{"formula": "amorphous Si₃N₄ with surface densities of 4.3 NH₂ and 4.3 NH per nm²", "case": "reaction Mo(CO)6 → Mo(CO)5* + CO at a full inhibitor layer of acetylacetone (enol) (bound by Hacac + NH2* → C5H7O2* + NH3; 3.4 per nm²), 1.16 nm² surface unit cell", "xc": "r2SCAN+rVV10", "remark": "not checked against measurements; from a constrained structure, not a true saddle; its edge-sharing tetrahedra may be unusually reactive; one patch of a glass that a learned potential made; the slab has a lower form", "transition-state level, with the zero of energy at the separated reactants [eV]": 5.44, "activation energy from the adsorbed state [eV]": 5.96, "E_TS(inhibited) − E_TS(uninhibited), each at its best site [eV]": 4.90}
{"formula": "reaction OH* → H* + O* on Al-terminated RuAl(100) precovered with 20.5 O per nm²", "case": "1.07 nm² surface supercell", "xc": "rev-vdW-DF2", "remark": "not checked against measurements; the surface itself rearranges; the layer rearranges into a higher form than its reference, and a lower one may exist; an adsorbed state may be short-lived; the layer has a lower arrangement that the search missed; may include a further rebuilding of the surface", "ΔE_rxn (species adsorbed separately) [eV]": 0.64}
{"formula": "Al (aluminum)", "sg": "Fm3̄m, No. 225", "case": "brittle cleavage along a (111) sheet of Au solutes occupying Al lattice sites, gold sheet concentration 3.63/nm², equivalent to 1 in every 4 primitive planar cells, neutral supercell, split at an interlayer distance of 2.30 Å", "xc": "DFT-r2SCAN", "remark": "not checked against measurements", "ideal work of separation to form two relaxed surfaces [J/m²]": 1.729}
{"formula": "reaction Ir(acac)3(g) + AlH3(N(CH3)3)(g) → IrAl(s) + 6 C2H4(g) + 3 HCHO(g) + HCN(g) + 2 CO(g) + H2O(g)", "case": "acac: acetylacetonate", "xc": "ωB97M(2) with measured sublimation enthalpies and rev-vdW-DF2's formation energy of the solid", "remark": "the same calculation in ωB97M-V missed its lab check", "change in enthalpy on reaction, ΔH, at 298 K [eV]": 6.95}
{"formula": "Cl/TiN(100) with 11.2 Cl atoms nm⁻² adsorbed on the originally clean surface", "case": "removal of one surface atom as TiCl4(g), surface unit cell of 0.71 nm²", "xc": "r2SCAN+rVV10", "remark": "not checked against measurements; a rebuilt layer, which a real surface needn't reach; an upper bound", "removal energy of the most easily removed site found, with surface species providing any ligands [eV]": 1.58}
{"formula": "extra H atom at an interstitial site near the amorphous Al₂O₃/amorphous InGaZn₄O₇ interface", "case": "depth of 2.1 Å in amorphous InGaZn₄O₇ from interface 2, 1 O neighbor(s) in charge state +1, 1 O neighbor(s) in charge state -1", "xc": "DFT-HSE06", "remark": "one site in one model; one charge is only metastable; the glass itself may hold the carrier; includes a wider rearrangement of the stack; the H stays a proton, with its electrons on the stack's own atoms; not converged with the cell's size; its depth differs with its charge; this method missed its lab check", "trap energy E_T − E_V for the +1/-1 transition, with respect to the a-InGaZn₄O₇ valence band [eV]": 3.06, "thermodynamic transition level (+1/-1), energy below the conduction band minimum of amorphous InGaZn₄O₇ [eV]": -0.59, "trap energy E_T − E_V for the +1/-1 transition, with respect to the a-Al₂O₃ valence band [eV]": 3.22, "thermodynamic transition level (+1/-1), energy below the conduction band minimum of amorphous Al₂O₃ [eV]": 2.22}
{"formula": "second transition state in the aqueous cleavage of the Y-O bond of Y(OH)2(H2O)-OSi(OH)3 (a cluster model of a silicate of Y) by HF", "case": "3 further explicit waters, etchant at 1 mol/L, a path on which the metal first binds the new group; at this point: 2 H transfers", "xc": "B3LYP-D4/C-PCM", "Y–O distance to the leaving group [Å]": 2.464, "imaginary frequency magnitude [cm^-1]": 852}
{"formula": "indium zinc oxide (amorphous, 1 In per 2 Zn)", "case": "Zn atom (bonded to 4 O; 3.53 Å from the defect) at an O vacancy (charge 0; the missing O was bonded to 2 In and 2 Zn; nearest metals In at 2.0 Å, Zn at 2.0 Å, Zn at 2.1 Å, In at 2.4 Å and Zn at 3.4 Å)", "xc": "HSE06 on r2SCAN geometries", "remark": "such values missed their lab check; a learned potential made the glass; it may ionize in a larger cell; the sign means little, as η is near 1", "⁶⁷Zn C_Q [MHz]": 20.1}
{"formula": "bare W(110) slab", "case": "Mo(C6H6)2 adsorbed on a full inhibitor layer of (dimethylamino)trimethylsilane (bound by SiMe3(NMe2) → SiC5H14N* + ½ H2; 2.0 per nm²), 1.48 nm² surface unit cell", "xc": "transition-state theory on optB88-vdW//r2SCAN+rVV10", "remark": "not checked against measurements; a structure isn't fully relaxed; it binds more strongly between the inhibitors; rates may be too high at low temperature; the adsorbed precursor has a lower state, perhaps behind a barrier; with estimated vibrations", "Arrhenius activation energy E_a,des for desorption of the intact molecule, T = 250 °C [eV]": 0.56, "log10 of the molecular desorption rate constant in s⁻¹ at 150 °C": 9.8, "log10 of the molecular desorption rate constant in s⁻¹ at 250 °C": 11.1, "log10 of the molecular desorption rate constant in s⁻¹ at 350 °C": 11.9}
{"formula": "the gas-phase ion-pair formation e⁻ + ReOF4 → ReF4⁺ + O⁻ + e⁻", "xc": "B2GP-PLYP-D3(BJ)//ωB97X-D3(BJ)", "remark": "not checked against measurements", "thermochemical onset at 0 K [eV]": 14.88}
{"formula": "amorphous InGaZnO4 of low density (5.24 g/cm³)", "case": "O vacancy (charge +1)", "xc": "LAK on r2SCAN geometries", "remark": "not checked against measurements; a learned potential made the glass; such forms are almost never the stable ones; some sites may ionize in a larger cell; some sites aren't minima in HSE06", "site-averaged root-mean-square width of the overall ESR hyperfine envelope from In, Ga and H nuclei (34 sites) [mT]": 180.8, "lowest root-mean-square width of the overall ESR hyperfine envelope from In, Ga and H nuclei among 34 sites [mT]": 32.3, "maximum standard deviation of the full EPR spectrum due to In, Ga and H hyperfine coupling among 34 sites [mT]": 586.4, "1σ spread of ΔB_rms for the full ESR pattern from In, Ga and H hyperfine splittings (34 sites) [mT]": 157.6}
{"formula": "an antiparallel bilayer of PtS2 sliding from AbC AcB to AbC BaC stacking", "case": "sites lettered from the bottom, anions in capitals", "xc": "DFT (LDA)", "remark": "not checked against measurements; the LDA lacks long-range dispersion", "interlayer cohesive energy [meV/Å²]": 14.61}
{"formula": "the gas-phase dissociation AlMe(Me-amd)⁺ → Al(Me-amd)⁺ + CH3", "case": "Me-amd: N,N'-dimethylacetamidinato", "xc": "ωB97M-V//ωB97X-D3(BJ)", "remark": "not checked against measurements", "energy change on dissociation at 0 K [eV]": 3.78}
{"formula": "aqueous Sn-O scission with the HF/H₃O⁺ pair as the etchant (Sn(OH)₂F-OSn(OH)₃ cluster for SnO₂)", "case": "3 more waters included explicitly, 1 mol dm⁻³ etchant with its components already associated, metal first takes up the new ligand", "xc": "ωB97M-V/SMD//B3LYP-D4", "remark": "this method missed its lab check; the metal has fewer neighbors than in many solids, so may react far more easily than its film; the metal may hold too few waters; ωB97M-V's barriers on metals are below measured ones; forms with a further bridge, which can be much lower, were left out", "ΔG‡ component at 25 °C from the electronic energy in vacuum [kJ/mol]": 87.0, "implicit solvation term in ΔG‡ (25 °C) [kJ/mol]": -17.0, "zero-point correction to the Gibbs free energy barrier at 25 °C [kJ/mol]": -4.2, "thermal contribution to the activation enthalpy (excluding zero-point energy) at 25 °C [kJ/mol]": -0.4, "entropic barrier −TΔS‡ at 25 °C [kJ/mol]": 0.3}
{"formula": "RuCl(CO)* → Ru(CO)* + Cl* on Ru(0001)", "xc": "harmonic transition-state theory on RPBE//rev-vdW-DF2", "200 °C forward rate constant, log10(k/s⁻¹)": 8.2, "300 °C forward rate constant, log10(k/s⁻¹)": 8.9, "400 °C forward rate constant, log10(k/s⁻¹)": 9.4, "log10(k_rev/s⁻¹) at 300 °C, per site at unit coverages": 10.8}
{"formula": "substrate-free 1L h-BN with one adsorbed Br atom", "xc": "dielectric-dependent range-separated hybrid r2SCAN", "upper end of the range of stable charges [e]": 1, "most negative stable charge state [e]": -1}